Calculated properties

Task: estimate the GLLB-SC result for SnSi$_{5}$Ge$_{6}$ in Pm, #6 (+0.8% uniaxial strain along [100]).
Answer: calculated minimum direct band gap 0.606 eV

Q: What does LDA give for BaSrTi2O6 in Fm-3m?
A: The unit cell dimension a is 7.812 angstrom, the density ρ is 5.806 g/cm3, the ⟨d$_{NN}$⟩ is 2.115 angstrom, the shortest Ti–neighbor distance in the first coordination shell is 1.953 angstrom and the largest Ti–ligand distance in the first coordination shell is 1.953 angstrom.

Q: What does GGA-PBE give for Ti$_{5}$S$_{8}$ in C2/m, #12 (+2.4% biaxial strain in the (001) plane, other dimensions held)?
A: The density of states within about 0.4 eV of the Fermi energy is 0.640 states/eV per atom, the total energy per atom referenced to zero strain is 10.87 meV atom⁻¹ and the mean in-plane stress (negative in compression) is 3.509 GPa.

Q: What does r²SCAN give for SnSiC$_{2}$ in P3m1, #156 (-3% uniaxial strain along [0001])?
A: The average electron effective mass is 0.39 m₀.

Task: estimate the GGA-PBEsol result for ZrTi$_{2}$N$_{3}$ in P$\bar{3}$m1, #164 (-1.5% biaxial strain in the (10-10) plane).
Answer: density of states within about 0.2 eV of the Fermi energy 0.350 states/eV per atom, total energy per atom referenced to zero strain 8.572 meV atom⁻¹ and mean in-plane stress (negative in compression) -8.965 GPa

Q: What does RPBE give for FeNiO$_{2}$ in C2/m, #12 (-1% uniaxial strain along [010]) (remark: doubtful: the average over energy may be far from the value at the Fermi level itself, and can even change the other way)?
A: The density of states within about 0.4 eV of the Fermi energy is 0.737 states/eV per atom.

Task: estimate the WC result for bridgmanite (MgSiO3) in Pnma (remark: doubtful: it includes the strain energy of another functional's geometry).
Answer: formation energy per atom -2.78 eV per atom
Measurements on it find a formation enthalpy of -3.0056 eV/atom (perovskite, 298 K).

Q: What does PET-MAD-S 1.6 (machine-learned potential) give for In$_{2}$Ga$_{2}$AlAs$_{5}$ in R3m, #160 (-1% uniaxial strain along [1-100])?
A: The average volume per atom is 24.9 Å3/atom.

Task: estimate the GGA-PBEsol result for CdZnW$_{2}$O$_{8}$ in P2, #3 (+1.2% uniaxial strain along [100]).
Answer: average volume per atom 11.8 Å3/atom

Q: What does r²SCAN give for HfTa$_{2}$ZrSi$_{4}$ in Pmm2, #25 (+3% biaxial strain in the (001) plane)?
A: The average volume per atom is 17.3 Å3/atom.

Task: estimate the GW (G₀W₀@PBE) result for Sn$_{2}$HfGeAs$_{4}$ in Cm, #8.
Answer: calculated energy band gap 0.53 eV

Q: What does PET-OMAD-S (machine-learned potential) give for PdCu5Sn6 in P-3m1 (remark: without LO-TO splitting)?
A: The highest Γ-point phonon frequency is 232 1/cm.

Q: What does LDA give for GaAlP$_{2}$ in P$\bar{4}$m2, #115?
A: The lowest ω$_{opt}$(Γ) (< 0 if imaginary) is 118.5 1/cm and the average electronic part of the relative permittivity is 9.459.

Q: What does GGA-PBEsol give for ScTaC$_{2}$ in Imma, #74?
A: The density of states within about 0.4 eV of the Fermi energy is 0.174 states/eV per atom, the G$_{Hill}$ is 189.9 GPa, the polycrystalline Young's modulus (Hill) is 456.1 GPa and the energy relative to the R$\bar{3}$m ordering is 21.02 meV atom⁻¹.

Task: estimate the GGA-PBEsol result for PtCu$_{3}$Al$_{4}$ in P4/mmm, #123.
Answer: unit cell dimension a 3.092 angstrom, lattice parameter c 11.25 angstrom, density ρ 7.620 g/cm3, ⟨d$_{NN}$⟩ 2.589 angstrom, shortest Pt–neighbor distance in the first coordination shell 2.630 angstrom and largest Pt–ligand distance in the first coordination shell 3.092 angstrom

Q: What does PET-MAD-S 1.6 (machine-learned potential) give for InAlPAs in Pmm2, #25 (on the lattice of InAlPSb)?
A: The B$_{0}$ is 42 GPa.